formula & space group & case & theory & remark & surface formation energy [J m⁻²] \\
\hline
Pd5Al2(001) surface & No. 15 & 7.1-Å-thick slab & DFT-r2SCAN & - & 1.67 \\
Zr2Ti2VN5(110) surface & No. 107 & 8.7-Å-thick slab & PET-OMat-S (machine-learned potential) & - & 0.95 \\
TaNi5(100) surface & No. 65 & 3.6-Å-thick slab & vdW-DF3-opt1 & doubtful: it includes the strain energy of another functional's geometry & 2.77 \\
CrFe3Sb4 & P-3m1 & (10-10) surface, 3.4 Å film & HSEsol & doubtful: it includes the strain energy of another functional's geometry & 0.62 \\